Crystal, Symmetry, Case, Functional, Remark, Result
amorphous InGaZnO_x (In/Ga/Zn molar ratio 1/1/4), -, "O atom (bonded to 1 In, 1 Ga and 1 Zn; 1.95 Å from the defect) at interstitial H (charge -1; as a hydroxyl; nearest metals Zn at 2.4 Å, Zn at 2.5 Å, Ga at 2.5 Å, Ga at 2.8 Å and In at 3.2 Å)", r²SCAN, "such values missed their lab check; a learned potential made the glass; it may ionize in a larger cell; metals trap two of the electrons, and in HSE06 such forms are almost never as stable as charge +1; includes a lasting rearrangement of the glass", NQCC C_Q for ¹⁷O 5.10 MHz; EFG asymmetry parameter η 0.51
the reaction Al(CH3)2ClF* + RuF4* → Ru(CH3)F4* + Al(CH3)ClF* on Al-terminated RuAl(100), -, -, rev-vdW-DF2, "the barrier may be too low, as DFT didn't follow the whole path", length of the breaking Al-C bond in the transition state 2.28 Å; transition-state C–Ru distance for the bond being formed 2.27 Å; magnitude of the imaginary frequency at the transition state in the rigid-slab approximation 202 1/cm; net adsorbate charge at the transition state from Bader analysis -3.47 e; ZPVE correction to the forward barrier height 0.00 eV
Ti-doped monoclinic Hf0.5Zr0.5O2 (P21/c) with 12.5% of cation sites substituted, -, "0% biaxial strain relative to the polar phase's (111) plane, lowest-energy orientation for this phase, one Hf14Zr14Ti4O64 SQS cell", r2SCAN+rVV10, the monoclinic phase is strongly distorted, average Bader charge of Ti 2.36 e; average Bader charge of Hf 2.73 e; average Bader charge of Zr 2.69 e; average Bader charge of O -1.33 e
BiNb3, Pm-3n, crystal structure from r2SCAN, HSE06 + Boltzmann transport with a constant relaxation time, the same calculation in r2SCAN missed its lab check on Hall coefficients for a constant mean free path; the mean Hall coefficient's sign depends on the scattering that is assumed, low-field Hall coefficient R0 at T = 295 K -3.42 ×10⁻¹⁰ m³/C
a-InGaZnO4 (cooling rate 3 K/ps), -, "Zn atom (bonded to 4 O; 3.53 Å from the defect) at interstitial H (charge -1; as a hydroxyl; nearest metals Ga at 2.4 Å, In at 2.5 Å, In at 2.8 Å, In at 3.2 Å and Zn at 3.3 Å)", r²SCAN, "such values missed their lab check; a learned potential made the glass; it may ionize in a larger cell; metals trap two of the electrons, and in HSE06 such forms are almost never as stable as charge +1; includes a lasting rearrangement of the glass", C_Q(⁶⁷Zn) -18.6 MHz; EFG asymmetry parameter η 0.45
"aminated monoclinic HfO2(001), with 3.8 bridging NH2 and 3.8 bridging OH per nm²", -, "etch step *Hf + *OH + HF(g) → *Hf-F + H2O(g) (HF turning OH into H2O), in-plane supercell area: 1.06 nm2", transition-state theory on RPBE//r2SCAN+rVV10, "not checked against measurements; the products lie above the transition state; the surface is metastable, as it has a lower form", log10 of the reaction rate per free site (s⁻¹) from the gas at 1 Torr and 250 °C 0.6; log10 of the reaction rate per free site (s⁻¹) from the gas at 1 Torr and 600 °C 1.1
oxidation of SiH2(GeH3)–GeH3 (SiGe model cluster) at the Si–Ge bond by CH3COOOH(aq), -, "microsolvated by 3 additional waters, 1 mol/L etchant, concerted oxidation", ωB97M-V/SMD//B3LYP-D4, this method missed its lab check, "reactant complex (RC) electronic energy relative to infinitely separated reactants -29.1 kJ/mol; electronic energy of the transition state relative to the separated reactants (Si-O forms, Ge-O forms, Si-Ge breaks, O-O breaks and H transfer) 64.9 kJ/mol; electronic energy ΔE of the product complex referenced to the free reactants -463.3 kJ/mol"
electron-induced loss of a singly charged fluorine cation from gas-phase IrF5 leaving neutral IrF4 and 2 free electrons, -, -, r2SCAN-D4//ωB97X-D3(BJ), "not checked against measurements; includes a large, rough spin-orbit shift", thermochemical threshold at 0 K 19.71 eV
gas-phase reaction CoCp(CO)(PEt3) → CoCp(PEt3) + CO, -, -, a collision-limit estimate on ωB97M(2)//PBE0-D3(BJ), not checked against measurements; the functionals disagree widely; far from the other functionals, upper-limit estimate of log10(k∞ / s⁻¹) at T = 200 °C -16.4; upper-limit estimate of log10(k∞ / s⁻¹) at T = 300 °C -10.1; upper-limit estimate of log10(k∞ / s⁻¹) at T = 400 °C -5.7
α-cristobalite SiO2(101) with 4.9 single silanols per nm², -, "C atom (bonded to H, 2 C and Y; one of 15 alike) of intact adsorbed YCp3, coverage 0.61 per nm²", HSE06 ΔSCF on r2SCAN+rVV10 geometries, "its lab check passed, but had no case like this", C 1s XPS peak position on a binding-energy scale zeroed at the adsorbate-free surface's vacuum level and calibrated with one measured line 289.15 eV
gas-phase dissociation Ir(hfac)(C2H4)2⁺ → Ir(hfac)(C2H4)⁺ + C2H4, -, hfac: hexafluoroacetylacetonato, ωB97M-V//ωB97X-D3(BJ), not checked against measurements, D(0 K) 2.33 eV
Cl atom adsorbed on bare RuO2(110), -, adsorbate surface density 0.85 × 10¹⁸ m⁻², vdW-DF2, the same calculation in r2SCAN+rVV10 missed its lab check, adsorption energy (negative if bound) -2.54 eV; E_ads (vs. ½ Cl2) -1.41 eV
c-boron phosphide, -, substitutional Ti on the B site (Ti_B), HSE06, this method missed its lab check on levels, photoluminescence linewidth at 300 K for recombination of a valence-band hole with the defect in charge state 0 0.28 eV
the aqueous cleavage of the Si-O bond of SiF3-OSi(OH)3 (a cluster model of SiO2) by water (helped by F⁻), -, "3 further explicit waters, etchant at 1 mol/L, associative path", PBE0-D3(BJ)/SMD//B3LYP-D4, this method missed its lab check; the change with temperature is unreliable, per-bond log10 TST rate (rate in s⁻¹) for 1 M etchant at T = 80 °C 2.5
2H-tungsten diselenide, P63/mmc, "substitutional Ce on the W site (Ce_W), μ_Ce − μ_Ce(elemental) = 0 eV, μ_W − μ_W(elemental) = 0 eV", r2SCAN+rVV10 with HSE06 band edges, not checked against measurements, formation energy E_f of the defect with charge 0 for a Fermi level at the top of the valence band 0.01 eV; formation energy E_f of the defect with charge -1 for a Fermi level at the top of the valence band 0.30 eV; formation energy E_f of the defect with charge -2 for a Fermi level at the top of the valence band 1.07 eV; defect formation energy E^f for a mid-gap Fermi level -0.45 eV
Y/Ta co-doped tetragonal ZrO2 (P42/nmc) with 6.25% Y and 6.25% Ta on the cation sites, -, "0% biaxial strain relative to the polar phase's (001) plane, lowest-energy orientation for this phase, one Zr28Y2Ta2O64 SQS cell", PBEsol, the same calculation in r2SCAN+rVV10 missed its lab check, energy relative to the polar orthorhombic Pca2_1 film 24.0 meV per formula unit